Simulation summary

(101) surface of α-cristobalite SiO<sub>2</sub> with 4.9 Q³ silanols per nm², reaction O-Al(iBu)2* + H → O-Al(iBu)* + isobutane (ligand's removal by a hydrogen atom; following O-H* + Al(iBu)3 → O-Al(iBu)2* + isobutane; the grafted Al is bonded to one O and one OH of the surface), simulation box cross-sectional area: 1.63 nm2; transition-state theory on r2SCAN+rVV10 (remark: not checked against measurements; a lower path may exist); log10 of the rate of crossing the barrier in s⁻¹ (from the gas at 1 Torr, per free site, 100 °C): -4.5; log10 of the rate of crossing the barrier in s⁻¹ (from the gas at 1 Torr, per free site, 200 °C): -2.6; log10 of the rate of crossing the barrier in s⁻¹ (from the gas at 1 Torr, per free site, 300 °C): -1.3; log10 of the rate of crossing the barrier in s⁻¹ (from the gas at 1 Torr, per free site, 400 °C): -0.5